| formula | system | functional | remark | result |
|---|---|---|---|---|
| a-HfO₂ with an OH site density of 6.7 sites/nm² | reaction O-H* + HfCpCl3 → O-Hf(C5H5)Cl2* + HCl (HfCpCl3 = trichloro(cyclopentadienyl)hafnium) at a full inhibitor layer of aniline (bound by aniline + OH* → C6H6N* + H2O; 4.2 per nm²), 1.19 nm² slab cell, gas phase at 10 Pa | transition-state theory on ωB97M-V//r2SCAN+rVV10 | not checked against measurements; a higher saddle may lie on the way; from a constrained structure, not a true saddle; one patch of a glass that a learned potential made; the products lie above the transition state; with estimated vibrations | log10 of the net rate per site in s⁻¹ at 150 °C, ignoring competing reactions -23.0; log10 of the net rate per site in s⁻¹ at 250 °C, ignoring competing reactions -19.1; log10 of the net rate per site in s⁻¹ at 350 °C, ignoring competing reactions -16.4 |
| Ru(0001) (clean surface) | TaCl5 adsorbed on a full inhibitor layer of butanethiol (bound by BuSH → C4H9S* + ½ H2; 5.7 per nm²), lateral cell area: 1.57 nm² | rev-vdW-DF2//r2SCAN+rVV10 | not checked against measurements | non-dissociative adsorption energy (negative if bound) -0.59 eV |
| SiO₂(101) (α-cristobalite, 4.9 surface Cl/nm²) | reaction Cl* + HfCp(NMe2)3 → NMe2* + Hf(C5H5)Cl(NMe2)2 (HfCp(NMe2)3 = (cyclopentadienyl)tris(dimethylamido)hafnium), 1.63 nm² slab cell, gas phase at 10 Pa | transition-state theory on HSE06-D3(BJ)//r2SCAN+rVV10 | r2SCAN+rVV10 missed its lab check on sticking probabilities; a lower path may exist | log10 of the net rate per site in s⁻¹ at 150 °C, ignoring competing reactions -7.9; log10 of the net rate per site in s⁻¹ at 250 °C, ignoring competing reactions -7.1; log10 of the net rate per site in s⁻¹ at 350 °C, ignoring competing reactions -6.6; log10 of the net rate per site in s⁻¹ at 450 °C, ignoring competing reactions -6.2 |
| bare Cu(111) | reaction [C6H5O]* + HfCl4 → Cl* + [C6H5O]HfCl3 at a full inhibitor layer of phenol (bound by phenol → C6H5O* + ½ H2; 4.7 per nm²), 1.48 nm² cell | rev-vdW-DF2//r2SCAN+rVV10 | not checked against measurements | adsorbed-product state energy with respect to the isolated reactants -1.00 eV; reaction energy including product desorption, relative to the separated reactants -0.42 eV |
| W(110) (clean surface) | MoCl5 adsorbed on a full inhibitor layer of imidazole (bound by imidazole → C3H3N2* + ½ H2; 6.1 per nm²), less one molecule per cell,, 1.48 nm² slab cell, gas phase at 10 Pa | transition-state theory on r2SCAN+rVV10 | not checked against measurements; each molecule is taken to wait as the bound ion; the adsorbed precursor is ionized, so this holds only at about one per cell; the inhibitors move aside, over an unknown barrier; with estimated vibrations | log10 of the equilibrium fractional coverage by the intact molecule at 400 °C, ignoring reactions 0.0 |
| bare (100) face of TiN | reaction [C6H6N]* + Mo(CO)6 → [C6H6N]Mo(CO)5* + CO at a full inhibitor layer of aniline (bound by aniline → C6H6N* + ½ H2; 4.5 per nm²), less one molecule per cell,, lateral cell area: 1.78 nm² | rev-vdW-DF2//r2SCAN+rVV10 | not checked against measurements; its electronic state is in doubt | E_TS − E_IS, with the adsorbed state as initial state (IS) 1.64 eV |